Computed values

Formula  Space group  System  observed  Functional  Remark  Surface energy [J/m2]
aluminum orthoniobate (AlNbO4)  Pbcn  (010) facet, 16.9 Å thick  -  GGA-PBEsol  -  1.19
ordered Sc0.75Ga0.25N(100)  I4/mmm  9.0 Å thick  -  PET-OMat-S (machine-learned potential)  -  0.99
ordered Hf0.5Ti0.5Se2(110)  I4_1/amd  9.3 Å thick  -  PET-MAD-S 1.6 (machine-learned potential)  -  0.30
ordered Hf0.5Ti0.5N(110)  P4/mmm  8.7 Å thick  -  PET-MAD-S 1.6 (machine-learned potential)  -  1.33
Ti2IrNiGe2 (titanium iridium nickel germanide)  Pmn2_1  (100) facet, 7.7 Å thick  -  r²SCAN  -  2.17
ZrGe  Pnma  (100) surface, 3.5 Å film  -  SevenNet-0 (machine-learned potential)  -  1.79
Ga4AlPAs4(100)  Imm2  4.0 Å thick  -  PBEsol+D3  doubtful: it includes the strain energy of another functional's geometry  0.81
Hf-Ga compound HfGa  P-6m2  (11-20) facet, 6.2 Å thick  -  PET-OMat-S (machine-learned potential)  -  1.18
CoAg  P-6m2  (11-20) surface, 9.3 Å film  -  WC  doubtful: it includes the strain energy of another functional's geometry  1.29
pyrite-type gold diantimonide(001)  -  6.8 Å thick  -  revPBE  doubtful: it includes the strain energy of another functional's geometry  0.44
tetragonal lanthanum oxide chloride(100)  -  10.2 Å thick  -  GGA-PBEsol  -  0.75
Ta-Ti-Ru compound TaTiRu2  P4/mmm  (110) facet, 6.5 Å thick  -  PW91  doubtful: it includes the strain energy of another functional's geometry  2.20
zinc-blende gallium monoarsenide(110)  -  8.0 Å thick  surface energy 0.87 J/m² ((110) face, fracture energy, fracture experiments)  PET-OMat-S (machine-learned potential)  -  0.55
In2Ga2P3As(11-20)  R3m  10.2 Å thick  -  GGA-PBE  -  0.51
Au-Cu-In compound AuCuIn  Cmcm  (001) facet, 4.5 Å thick  -  GGA-PBE  -  0.72
TiGeO4(010)  Cmmm  6.4 Å thick  -  WC  doubtful: it includes the strain energy of another functional's geometry  0.76
Fe2P-type Pt2Ge  P-62m  (10-10) surface, 11.7 Å film  -  GGA-PBEsol  -  1.58
ZrPtGe2 (zirconium platinum germanide)  Pmn2_1  (010) facet, 6.2 Å thick  -  GGA-PBEsol  -  1.31
rock-salt lanthanum monoselenide(110)  -  8.5 Å thick  -  GGA-PBEsol  -  1.02
ordered Ta0.5Nb0.5C(10-10)  P-3m1  13.5 Å thick  -  r2SCAN+SOC  doubtful: it includes the strain energy of another functional's geometry  2.16
GaIn2PAs2(100)  I-4m2  8.4 Å thick  -  rSCAN  doubtful: it includes the strain energy of another functional's geometry  0.63
TaSiC2(11-20)  P6_3mc  6.4 Å thick  -  GGA-PBEsol  -  2.05
Th-Ni compound ThNi  Pnma  (100) facet, 20.8 Å thick  -  PET-OMat-S (machine-learned potential)  -  1.39
ordered HgS0.5Se0.5(11-20)  P3m1  4.3 Å thick  -  LDA  doubtful: it includes the strain energy of another functional's geometry  0.23